Calculated properties

Calculations on KCs4CuO2Se (P4/mmm) with PBEsol+U yield an average electron effective mass of 0.43 m_0.
With DFT (PBEsol), we obtain for BaPtSn2Si (I4mm) a min. optical phonon freq. at Γ (imag. as negative) of 86.37 cm⁻¹.
Calculations on LiVTe2 (P63/mmc) (biaxial ε_∥ = -1%, (0001) plane) with DFT (PBEsol) yield a computed E_g^dir of 0.612 eV.
With DFT (r2SCAN), we obtain for GaNbO4 (I-4) an energy relative to the C2/m phase of 123.0 meV/atom.
Calculations on Cs2LiGaCl6 (P-3m1) with DFT (r2SCAN) yield a volume per atom of 27.6 Å^3/atom.
Calculations on Sr2AuO2Br (R-3m) with r2SCAN+D3(BJ) yield a min. optical phonon freq. at Γ (imag. as negative) of 54.56 cm⁻¹, a ⟨ε_∞⟩ of 3.697, an isotropically averaged refractive index n(λ → ∞) of 1.923 and a n_e − n_o of -0.002.
With hybrid DFT (HSE06), we obtain for ScInO3 (Pmn21) (remark: doubtful: it includes the strain energy of another functional's geometry) an E_form of -2.46 eV per atom.
With DFT (PBEsol), we obtain for MgCdZn2O4 (Pmm2) (remark: doubtful) a ⟨ε_∞⟩ of 5.144, a mean phonon thermal conductivity κ_ph at a temperature of 300 K of 13.88 W m⁻¹ K⁻¹, a κ_l,avg (300 K, no isotope scattering) of 14.58 W m⁻¹ K⁻¹ and an isotropically averaged refractive index n(λ → ∞) of 2.268.
Calculations on TlHGeF6 (P1) with SevenNet-0 (machine-learned potential) yield a volume per atom of 16.8 Å^3/atom.
Calculations on ZnGa2GeN4 (I-42m) with DFT (r2SCAN) yield an a-axis length of 4.524 Å, a length of lattice vector c of 8.867 Å, a density of 6.102 g/cm3 and an average nearest-neighbor distance of 1.906 Å.
Calculations on NaHSe (Ama2) with DFT (PBEsol) yield a volume per atom of 24.8 Å^3/atom.
Calculations on PbGe5 (P3m1) with DFT (PBEsol) yield an E_form of 0.15 eV per atom.
Calculations on CsPbInCl6 (P312) (uniaxially strained by -1.6% along [11-20]) with DFT (r2SCAN) (remark: without LO-TO splitting) yield a maximum zone-center phonon frequency (no LO-TO splitting) of 262 cm⁻¹.
With DFT (PBEsol), we obtain for Cu3Au-type PtNi3 (biaxial ε_∥ = +1.5%, (001) plane) a min. optical phonon freq. at Γ (imag. as negative) of 149.8 cm⁻¹.
Calculations on BaPdAg2 (R-3m) with DFT (PBEsol) (remark: without LO-TO splitting) yield a maximum zone-center phonon frequency (no LO-TO splitting) of 179 cm⁻¹.
Calculations on CsScS2 (P63/mmc) (uniaxially strained by -3% along [1-100]) with rVV10 yield a computed band gap of 1.43 eV.
With DFT (r2SCAN), we obtain for Zn6TaV3O16 (Cm) an E_form of -2.19 eV per atom.
Calculations on Cd4MgS5 (I-4m2) with DFT (LDA) yield an E_form of -0.82 eV per atom.
With DFT (LDA), we obtain for K3BiF6 (R3) an E_form of -2.83 eV per atom.
Calculations on Rh3CuAl4 (P4/mmm) with DFT (PBEsol) yield a bulk resistivity at room temperature of 6.2 uOhm cm.
With DFT (PBEsol), we obtain for Sn3GeS8 (P1) an E_form of -0.32 eV per atom.
With DFT (r2SCAN), we obtain for Ga2SeTe2 (Imm2) (biaxial ε_∥ = +1%, (001) plane) a min. optical phonon freq. at Γ (imag. as negative) of 50.80 cm⁻¹, a ⟨ε_∞⟩ of 8.169 and an isotropically averaged refractive index n(λ → ∞) of 2.858.
With rVV10, we obtain for Zr2SnS6 (C2/m) an E_form of -1.27 eV per atom.
With RPA@r2SCAN, we obtain for Nb2PdSi2 (Immm) an E_form of -0.66 eV per atom.
With PBEsol0, we obtain for Mg2GaBiO6 (R3) a computed band gap of 3.71 eV.
With DFT (r2SCAN), we obtain for TiTaWRu3 (P3m1) an E_form of -0.27 eV per atom.
With SevenNet-l3i5 (machine-learned potential), we obtain for GaAl3BP5 (R3m) a C44 of 37.39 GPa, a Poisson's ratio from the Hill-averaged bulk and shear moduli of 0.316, a H_V (empirical estimate) of 5.051 GPa, an isotropic aggregate V_P of 6.685 km s⁻¹, a transverse sound velocity v_t of the polycrystalline aggregate of 3.471 km s⁻¹ and a θ_D from the mean sound velocity of 434.0 K.
With PET-MAD-S 1.6+D3(BJ) (machine-learned potential), we obtain for HgBe3S3Se (R3m) (uniaxially strained by +1% along [11-20]) an elastic strain energy of 0.523 meV/atom and a tension-positive uniaxial stress of 0.972 GPa.
Calculations on Ag2CuAl (P4mm) with PET-MAD-S 1.6 (machine-learned potential) (remark: doubtful: it relaxed to a cell whose proportions differ from the given one's by over 8%) yield a B_0 of 97 GPa.
With DFT (r2SCAN), we obtain for Pb3GeO6 (R-3) (on the lattice of Pb3SnO6) (remark: without LO-TO splitting) a maximum zone-center phonon frequency (no LO-TO splitting) of 563 cm⁻¹.
With r2SCAN+D3(BJ), we obtain for SiP (P-3m1) (biaxial ε_∥ = -1%, (0001) plane) an elastic strain energy of 2.782 meV/atom and a mean in-plane stress σ_∥ (positive = tensile) of -2.179 GPa.
With DFT (PBEsol), we obtain for ScVO4 (Cmcm) a min. optical phonon freq. at Γ (imag. as negative) of 131.1 cm⁻¹, a ⟨ε_∞⟩ of 4.507, a mean phonon thermal conductivity κ_ph at a temperature of 300 K of 8.575 W m⁻¹ K⁻¹, a κ_l,avg (300 K, no isotope scattering) of 8.584 W m⁻¹ K⁻¹ and an isotropically averaged refractive index n(λ → ∞) of 2.123.